Computed values

## CLi2N2 [I4/mmm], -3% biaxial strain in the (001) plane
LDA results
mean electron mass: 0.66 m_e

## B1 AgCl, at 2 GPa
r²SCAN results
mean electron mass: 0.28 m_e
measured: AgCl (Fm-3m) at ambient pressure: electron mass = 0.43 m_e

## zinc-blende BP, -0.75% biaxial strain in the (110) plane
r²SCAN results
mean electron mass: 0.31 m_e
measured: unstrained BP (zincblende, F-43m): electron mass = 0.67 m_e (300 K)

## Rb2Te [Fm-3m], on the lattice of Rb2Se
r²SCAN results
mean electron mass: 0.31 m_e